First-principles data

With HSE06, we obtain for ordered Pb$_2$CdSe$_{1.5}$S$_{0.5}$Te (space group Cm) (remark: doubtful: it includes the strain energy of another functional's geometry) a Pb$_2$CdSe$_2$Te–Pb$_2$CdS$_2$Te mixing energy (P3m1 endmembers as reference) of 3.134 meV per atom.